Calculated properties

Within r²SCAN, the Cr-Pt-Al compound Cr3Pt12Al (#123) is found to have an electronic DOS in a window of about ±0.4 eV centered on the Fermi energy of 0.973 states/eV per atom, a DOS spin polarization near EF of 43.40 % and a largest atomic spin magnetic moment of 3.245 μB. Within PBEsol, the Ti-Ni-Al compound Ti5Ni6Al (#71) is found to have an electronic DOS in a window of about ±0.4 eV centered on the Fermi energy of 1.141 states/eV per atom. Within HSE06, Pt6Cu3AlIn2 (C2/m) is found to have an electronic DOS in a window of about ±0.4 eV centered on the Fermi energy of 0.206 states/eV per atom. Within PBEsol, In8B2AsPSb8 (C222) is found to have an electronic DOS in a window of about ±0.4 eV centered on the Fermi energy of 0.136 states/eV per atom. Ti8InC4 (titanium indium carbide) (#87) was studied in r²SCAN, where its electronic DOS in a window of about ±0.4 eV centered on the Fermi energy equals 0.551 states/eV per atom. Within r²SCAN, Hf8Co4SnSb3 (hafnium cobalt tin antimonide) (#8) is found to have an electronic DOS in a window of about ±0.4 eV centered on the Fermi energy of 0.620 states/eV per atom. the Pd-Au-Sn compound Pd5AuSn3 (#193) (at 7.5 GPa) was studied in PBEsol, where its electronic DOS in a window of about ±0.4 eV centered on the Fermi energy equals 0.317 states/eV per atom. TiCo6Ge6 (titanium cobalt germanide) (#191) (-2.25% uniaxial strain along [0001]) was studied in HSE06, where its electronic DOS in a window of about ±0.4 eV centered on the Fermi energy equals 0.231 states/eV per atom. Sc3CoAg2 (Cmmm) was studied in r²SCAN+rVV10, where its electronic DOS in a window of about ±0.4 eV centered on the Fermi energy equals 0.710 states/eV per atom. HfZr5C6 (hafnium zirconium carbide) (#12) was studied in LDA, where its electronic DOS in a window of about ±0.4 eV centered on the Fermi energy equals 0.165 states/eV per atom. PtTeO (#123) was studied in LDA+SOC, where its electronic DOS in a window of about ±0.4 eV centered on the Fermi energy equals 0.581 states/eV per atom. NbNi3Ge2 (niobium nickel germanide) (#194) was studied in r²SCAN, where its electronic DOS in a window of about ±0.4 eV centered on the Fermi energy equals 0.615 states/eV per atom. Within r²SCAN+D3(BJ), Cu3BiO4 (P63/mmc) is found to have an electronic DOS in a window of about ±0.4 eV centered on the Fermi energy of 0.377 states/eV per atom and a largest atomic spin magnetic moment of 0.388 μB. the Ni-Pd-Cu-Zn compound NiPdCu4Zn6 (#139) was studied in HSE06, where its electronic DOS in a window of about ±0.4 eV centered on the Fermi energy equals 0.264 states/eV per atom. Within r²SCAN+D3(BJ), TiPtSe4 (titanium platinum selenide) (#164) is found to have an electronic DOS in a window of about ±0.4 eV centered on the Fermi energy of 0.269 states/eV per atom. Within LDA, Ca4Mn4P4CN3 (#107) is found to have an electronic DOS in a window of about ±0.4 eV centered on the Fermi energy of 0.496 states/eV per atom, a DOS spin polarization near EF of -8.57 % and a largest atomic spin magnetic moment of 1.069 μB.